r²SCAN+U run on Y₂NiCoO₆ in R-3 finished: bulk over shear modulus = 3.38, longitudinal sound speed = 6.43 km/s, transverse sound speed = 2.96 km/s, mean sound speed = 3.33 km/s, Debye temperature = 452 K, minimum lattice thermal conductivity = 1.4 W/(m K)
r²SCAN run on LaYIrO₆ in P-31c finished: bulk over shear modulus = 2.66, longitudinal sound speed = 5.43 km/s, transverse sound speed = 2.72 km/s, mean sound speed = 3.05 km/s, Debye temperature = 370 K, minimum lattice thermal conductivity = 1.0 W/(m K)
r²SCAN run on Ti₅TaFe₆ in Cmmm (remark: metallic, and in good metals electrons carry most of the heat) finished: bulk over shear modulus = 1.57, longitudinal sound speed = 5.68 km/s, transverse sound speed = 3.33 km/s, mean sound speed = 3.70 km/s, Debye temperature = 466 K, minimum lattice thermal conductivity = 1.2 W/(m K)
r²SCAN run on ZrTi2Fe9 in R-3m (remark: metallic, and in good metals electrons carry most of the heat) finished: bulk over shear modulus = 1.69, longitudinal sound speed = 6.26 km/s, transverse sound speed = 3.60 km/s, mean sound speed = 4.00 km/s, Debye temperature = 500 K, minimum lattice thermal conductivity = 1.3 W/(m K)
r²SCAN run on BaIrIn₆ in P4/mmm (remark: metallic, and in good metals electrons carry most of the heat) finished: bulk over shear modulus = 2.10, longitudinal sound speed = 3.51 km/s, transverse sound speed = 1.89 km/s, mean sound speed = 2.11 km/s, Debye temperature = 212 K, minimum lattice thermal conductivity = 0.46 W/(m K)
r²SCAN+U run on NiAu₂GaO₆ in C2/c finished: bulk over shear modulus = 2.38, longitudinal sound speed = 5.20 km/s, transverse sound speed = 2.70 km/s, mean sound speed = 3.02 km/s, Debye temperature = 401 K, minimum lattice thermal conductivity = 1.2 W/(m K)
r²SCAN run on Fe2Rh9Ir in P4/mmm (remark: metallic, and in good metals electrons carry most of the heat) finished: bulk over shear modulus = 1.86, longitudinal sound speed = 5.99 km/s, transverse sound speed = 3.35 km/s, mean sound speed = 3.73 km/s, Debye temperature = 465 K, minimum lattice thermal conductivity = 1.2 W/(m K)
r²SCAN+U run on MnFe₃Sn₂(PO₄)₆ in R3 finished: bulk over shear modulus = 2.66, longitudinal sound speed = 7.26 km/s, transverse sound speed = 3.63 km/s, mean sound speed = 4.07 km/s, Debye temperature = 525 K, minimum lattice thermal conductivity = 1.5 W/(m K)
r²SCAN run on Ni₂RhP in Cmcm (remark: metallic, and in good metals electrons carry most of the heat) finished: bulk over shear modulus = 3.11, longitudinal sound speed = 6.09 km/s, transverse sound speed = 2.89 km/s, mean sound speed = 3.25 km/s, Debye temperature = 429 K, minimum lattice thermal conductivity = 1.3 W/(m K)
r²SCAN+U run on Ca₄Mn₂O₇ in Cmce finished: bulk over shear modulus = 1.89, longitudinal sound speed = 7.12 km/s, transverse sound speed = 3.96 km/s, mean sound speed = 4.41 km/s, Debye temperature = 567 K, minimum lattice thermal conductivity = 1.6 W/(m K)
r²SCAN run on LaPdZn₄ in Pmma (remark: metallic, and in good metals electrons carry most of the heat) finished: bulk over shear modulus = 4.30, longitudinal sound speed = 3.68 km/s, transverse sound speed = 1.55 km/s, mean sound speed = 1.75 km/s, Debye temperature = 196 K, minimum lattice thermal conductivity = 0.53 W/(m K)
r²SCAN run on SrIr2Al9 in I41/amd (remark: metallic, and in good metals electrons carry most of the heat) finished: bulk over shear modulus = 2.01, longitudinal sound speed = 5.67 km/s, transverse sound speed = 3.10 km/s, mean sound speed = 3.46 km/s, Debye temperature = 402 K, minimum lattice thermal conductivity = 1.0 W/(m K)